- Na₃SnF₇ (sodium tin fluoride) [Cm]: r²SCAN+rVV10 density 3.69 g/cm3, energy relative to the most stable decomposition products 27 meV per atom, crystal binding energy relative to isolated atoms 4.13 eV per atom
- Ce2Mn3Cu9As7 [P-6], (20-21) surface: RPBE RPBE ΔE_ads(*H) -0.57 eV, RPBE ΔE_ads(*S) -2.05 eV, RPBE adsorption energy difference E_ads(H) − E_ads(S) 1.48 eV
- Cd₃BO₇P [Pna2₁]: r2SCAN ε_elec from r2SCAN 3.30
- NiSnO₃ (nickel(II) stannate) [R-3]: r²SCAN+U elongation ratio of the Wulff shape 1, equilibrium crystal shape (ECS) flatness 1.59, Wulff area fraction of the main facet family 34 %, area-weighted mean surface energy from the Wulff construction 1.34 J m-2, formation energy of a 5 nm nanoparticle -1.499 eV per atom, Wadell sphericity of the Wulff polyhedron 0.92
- Y₂PdAl intermetallic [P4/mmm], (103)-oriented surface: r2SCAN (remark: perhaps lowered by a distortion) surface energy σ 1.17 J m-2
- Cd3BeTe4 [I-42m]: G0W0 from r²SCAN quasi-particle gap from single-shot GW 2.36 eV
- Y₃PdSi₂ (yttrium palladium silicide) [Pnma]: r2SCAN minimum anti-site pair energy 0.90 eV
- ReOs₃ intermetallic [P6₃/mmc], (10-10)-oriented surface: r2SCAN surface energy σ 3.50 J m-2